According to MACE-MPA-0 (machine-learned potential), monoclinic BaSrPdPtH8 (No. 8) has a B0 of 34 GPa.

At the PET-OMat-S (machine-learned potential) level, monoclinic TlCu3SeS (No. 12) shows a B0 of 28 GPa.

According to DFT-PBEsol, monoclinic Cd2ZnSeSTe (No. 5) has a B0 of 54 GPa.

At the MACE-MPA-0 (machine-learned potential) level, tetragonal ZrCuAg (No. 129) (remark: doubtful: it relaxed to a cell whose proportions differ from the given one's by over 8%) shows a B0 of 91 GPa.

According to DFT-PBEsol, tetragonal YW2Si2C (No. 123) has a B0 of 201 GPa.

At the PET-OMat-S (machine-learned potential) level, WVC2 (P-6) shows a B0 of 299 GPa.

According to DFT-PBEsol, Mg3Hf2TiIr3Al3 (Imm2) has a B0 of 156 GPa.

According to rVV10, rhombohedral In3GaSe3S (No. 160) has a B0 of 30 GPa.

According to DFT-PBEsol, beta-Ag2Se has a B0 of 73 GPa.

According to DFT-PBEsol, monoclinic CsK3Au2Bi2 (No. 6) has a B0 of 16 GPa.

At the DFT-PBEsol level, hexagonal TiAg5 (No. 189) shows a B0 of 126 GPa.

At the MACE-MPA-0 (machine-learned potential) level, hexagonal TaIrCo (No. 194) shows a B0 of 320 GPa.

According to PET-MAD-S 1.6 (machine-learned potential), rhombohedral ScY2AlN4 (No. 166) has a B0 of 175 GPa.

At the PET-OMat-S+D3(BJ) (machine-learned potential) level, In3Ga3S3Te2Se (P31m) shows a B0 of 29 GPa.

According to hybrid DFT (HSE06), tetragonal HfTi2InB (No. 123) has a B0 of 137 GPa.

At the DFT-PBEsol level, ZrV2N (P4/nmm) shows a B0 of 220 GPa.